First-principles data

The reaction Si-C + HBr → Si-Br + H-C of one molecule with one Si-C bond in amorphous SiOCN (hydrogen content 11 at.%, cell composition Si40O40N18C10H14) (at one 1.86 Å bond picked as typical, with the attacked Si bonded to 2 O, 1 N and 1 C, and the leaving C to 2 H and 2 Si at angles of 109°, 110° and 112° to the bond) was studied in transition-state theory on r2SCAN+rVV10 (remark: not checked against measurements; the glass is a bond-switching model; the highest of 2 saddles; a higher saddle may lie on the way; no tunnelling or back reaction), where its log10 of the pre-exponential factor in s⁻¹ at 900 °C, including the zero-point contribution equals 12.1.